{"compound": "Ag5Al3", "space_group": "P-4m2", "system": "Ga substituting for Al (next to 8 Ag and 4 Al), 1 in 12", "method": "PBEsol", "electronic DOS in a window of about ±0.4 eV centered on the Fermi energy [states/eV per atom]": 0.271}
{"compound": "Ba3IrO6", "space_group": "C2/m", "method": "HISS", "remark": "not the ground state", "max. atomic spin moment m_s [Bohr magnetons]": 1.598}
{"compound": "Cs2MgCl4", "space_group": "I4/mmm", "system": "(100) surface, 12.6 Å film", "method": "N12-SX", "calculated energy band gap [eV]": 5.2}
{"compound": "MgTiZn(100) slab", "space_group": "P4/nmm, No. 129", "system": "7.9 Å slab", "method": "MS-B86bl", "work function Φ [eV]": 3.4}
{"compound": "CaGa2Al2", "space_group": "P4/nmm, No. 129", "method": "HSE06", "remark": "doubtful: it includes the strain energy of another functional's geometry", "formation energy [eV atom⁻¹]": -0.3}
{"compound": "Mg2Au4AgZn", "space_group": "P4/mmm", "system": "neutral Au-on-Ag antisite, 32-atom cell, from the pure elements", "method": "PBEsol", "energy of formation [eV]": -0.1}
{"compound": "Zr2Al2Si2C5", "space_group": "R-3m, No. 166", "system": "Ge-on-C substitution (4-fold site), 1/15 substitution", "method": "LDA", "electronic DOS in a window of about ±0.4 eV centered on the Fermi energy [states/eV per atom]": 0.199}
{"compound": "Mn2Cl2BrI", "space_group": "Cm", "system": "Ag substituting for Mn (next to 3 Br and 3 Cl), 1 in 8", "method": "SOGGA", "remark": "doubtful: the moment doesn't fit the electron count, so bands are partly filled on this k-mesh", "net spin magnetisation per cell [Bohr magnetons]": 4.704, "max. atomic spin moment m_s [Bohr magnetons]": 4.354}
{"compound": "ZrNbCAs", "space_group": "P-3m1, No. 164", "method": "PBEsol", "formation energy [eV atom⁻¹]": -0.9}
{"compound": "aluminium diboride", "system": "thin (10-11)-oriented layer, approx. thickness 10 Å, Ti instead of the outermost Al", "method": "HSE06", "electronic DOS in a window of about ±0.2 eV centered on the Fermi energy [states/eV per atom]": 0.231}
{"compound": "Cd4STe3", "space_group": "Pmn21, No. 31", "method": "PET-OMat-S (machine-learned potential)", "G_Hill [GPa]": 13.70, "isotropic Young's modulus in the Voigt–Reuss–Hill (VRH) scheme [GPa]": 36.66, "Poisson's ratio ν_H in the Hill approximation": 0.338}
{"compound": "MoPt2Se5Te", "space_group": "Cm, No. 8", "method": "r²SCAN+rVV10", "calculated energy band gap [eV]": 0.2}